First-principles data

crystal	system	functional	remark	result
Si–O bond cleavage in SiF3-OSi(OH)3 (a cluster model of SiO2) by H3PO4 together with H3O⁺ in aqueous solution	with 3 extra water molecules treated explicitly, 1 mol L⁻¹ preassembled etchant, via an associative pathway	ωB97M-V/SMD//B3LYP-D4	this method missed its lab check	electronic energy of the fourth transition state relative to the separated reactants (Si-O breaks) -23.2 kJ/mol; electronic energy of the product complex relative to the separated reactants -47.5 kJ/mol
Si–N bond-breaking reaction of Si(NH2)3-NHSiH3 (a cluster representing silicon nitride) with HF and H3PO4 in water	with 3 extra water molecules treated explicitly, 1 mol L⁻¹ preassembled etchant, via an associative pathway	ωB97M-V/SMD//B3LYP-D4	this method missed its lab check	electronic energy of the fourth transition state relative to the separated reactants (H transfer) -182.0 kJ/mol; electronic energy of the fourth intermediate relative to the separated reactants (adduct) -225.0 kJ/mol; electronic energy of the fifth transition state relative to the separated reactants (H transfer) -202.9 kJ/mol; electronic energy of the fifth intermediate relative to the separated reactants (adduct) -224.0 kJ/mol; electronic energy of the sixth transition state relative to the separated reactants (Si-N breaks) -170.0 kJ/mol; electronic energy of the product complex relative to the separated reactants -211.2 kJ/mol
reaction of the HF2⁻ anion with GeCl3–OGeH3 (model compound for GeO2) that cleaves the Ge–O linkage in water	explicit solvation by 3 further H2O, 1 mol dm⁻³ etchant, by an associative mechanism	ωB97M-V/SMD//B3LYP-D4	this method missed its lab check	electronic energy of the fourth transition state relative to the separated reactants (Ge-O breaks) -45.9 kJ/mol; electronic energy of the product complex relative to the separated reactants -99.0 kJ/mol
aqueous Si–N bond cleavage in SiF3-NHSiH3 (Si3N4 cluster model) by H2O with the assistance of H3PO4	explicit solvation by 3 further H2O, 1 mol dm⁻³ etchant, by an associative mechanism	ωB97M-V/SMD//B3LYP-D4	this method missed its lab check	electronic energy of the fourth transition state relative to the separated reactants (H transfer) -99.9 kJ/mol; electronic energy of the fourth intermediate relative to the separated reactants (adduct) -105.1 kJ/mol; electronic energy of the fifth transition state relative to the separated reactants (Si-O breaks) -66.3 kJ/mol; electronic energy of the fifth intermediate relative to the separated reactants (adduct) -84.3 kJ/mol; electronic energy of the product complex relative to the separated reactants -80.4 kJ/mol
wet-etch step in which aqueous H3PO4 breaks the Si-O bond of the arsenic-doped oxide model SiF3-OAs(OH)2	explicit solvation by 3 further H2O, 1 mol dm⁻³ etchant, by an associative mechanism	ωB97M-V/SMD//B3LYP-D4	this method missed its lab check	electronic energy of the fourth transition state relative to the separated reactants (Si-O breaks) -32.5 kJ/mol; electronic energy of the product complex relative to the separated reactants -44.2 kJ/mol
the aqueous cleavage of the Si-N bond of Si(NH2)2(OH)-NHSiH3 (a cluster model of silicon nitride) by HF with H3PO4	3 further explicit waters, etchant at 1 mol/L, its parts already together, associative path	ωB97M-V/SMD//B3LYP-D4	this method missed its lab check	electronic energy of the fourth transition state relative to the separated reactants (Si-N breaks) -166.3 kJ/mol; electronic energy of the product complex relative to the separated reactants -204.9 kJ/mol
aqueous HO2⁻ etch step that breaks the Si-O bond of the SiO2 model cluster Si(OSiH3)F2-OSiH3 but not the etchant's O-O bond	explicit solvation by 3 further H2O, 1 mol dm⁻³ etchant, by an associative mechanism	ωB97M-V/SMD//B3LYP-D4	this method missed its lab check	electronic energy of the fourth transition state relative to the separated reactants (Si-O breaks) -72.3 kJ/mol; electronic energy of the product complex relative to the separated reactants -102.3 kJ/mol
the aqueous cleavage of the Si-O bond of Si(OH)3-OSi(OH)3 (a cluster model of SiO2) by acid hydrolysis with H3O⁺	4 further explicit waters, etchant at 1 mol/L, associative path	ωB97M-V/SMD//B3LYP-D4	this method missed its lab check; probably too high, as the hydronium must stay beside the bond	electronic energy of the fourth transition state relative to the separated reactants (Si-O breaks) 6.7 kJ/mol; electronic energy of the product complex relative to the separated reactants -38.7 kJ/mol
the aqueous cleavage of the Si-N bond of SiF3-N(SiH3)2 (a cluster model of silicon nitride) by H2SO4	3 further explicit waters, etchant at 1 mol/L, its parts already together, associative path	ωB97M-V/SMD//B3LYP-D4	this method missed its lab check	electronic energy of the fourth transition state relative to the separated reactants (Si-O forms and H transfer) -34.5 kJ/mol; electronic energy of the fourth intermediate relative to the separated reactants (adduct) -57.3 kJ/mol; electronic energy of the fifth transition state relative to the separated reactants (Si-N breaks) -37.1 kJ/mol; electronic energy of the product complex relative to the separated reactants -74.4 kJ/mol
the aqueous oxidation of the Ge-Sn bond of GeF3-SnH3 (a cluster model of GeSn) by H2O2	3 further explicit waters, etchant at 1 mol/L, multistep oxidation	ωB97M-V/SMD//B3LYP-D4	this method missed its lab check	electronic energy of the fourth transition state relative to the separated reactants (Sn-O forms and Sn-O breaks) -4.7 kJ/mol; electronic energy of the fourth intermediate relative to the separated reactants (with the bond broken and nothing in its place) -20.3 kJ/mol; electronic energy of the fifth transition state relative to the separated reactants (Ge-O forms and O-O breaks) 50.2 kJ/mol; electronic energy of the product complex relative to the separated reactants -427.9 kJ/mol
aqueous cleavage of the Sb-O bond of Sb(OH)2-OSb(OH)2 (a cluster model of the native oxide of a III-V compound of Sb) by acid hydrolysis with H3O⁺	explicit solvation by 3 further H2O, 1 mol dm⁻³ etchant, by an associative mechanism	ωB97M-V/SMD//B3LYP-D4	this method missed its lab check; no saddle was found, so a constrained structure stands in for it; probably too high, as the hydronium must stay beside the bond	electronic energy of the fourth transition state relative to the separated reactants (Sb-O breaks) -43.2 kJ/mol
F⁻ attack on a SiF3-OSiH3 cluster representing SiO2 with Si–O bond rupture in aqueous medium	explicit solvation by 3 further H2O, 1 mol dm⁻³ etchant, by an associative mechanism	ωB97M-V/SMD//B3LYP-D4	this method missed its lab check	electronic energy of the fourth transition state relative to the separated reactants (Si-O breaks) -80.4 kJ/mol; electronic energy of the product complex relative to the separated reactants -97.3 kJ/mol